First-principles data

compound & theory & W-N distance (new bond in the first product) [Å] & W-N Mayer bond order (new bond in the first product) & Hirshfeld charge on the W in the first product [e] & H-Cl distance (new bond in the second product) [Å] & H-Cl Mayer bond order (new bond in the second product) \\
\hline
protolysis reaction WCl$_{6}$(g) + (CH$_{3}$)$_{3}$CNH$_{2}$(g) → W((CH$_{3}$)$_{3}$CNH)Cl$_{5}$(g) + HCl(g) & ωB97X-D3(BJ) & 1.92 & 1.40 & 0.59 & 1.28 & 0.99 \\